## F_O in amorphous In-Ga-Zn-O (In:Ga:Zn = 2:1:1)
DFT-HSE06 results
remark: a learned potential made the glass; not checked against measurements; a lower hop is often missed; one hop doesn't show how mobile it is
SD of the lowest hop barrier over sites, F hopping at charge +1: 0.62 eV

## gaseous ScCl2(OtBu), name: (tert-butoxo)dichloroscandium
binary-encounter-Bethe (BEB) theory on Hartree-Fock orbitals with an ωB97M-V threshold results
remark: not checked against measurements
maximum total ionisation cross section by electron impact: 20.7 Å²
incident electron energy at maximum ionization cross section: 76 eV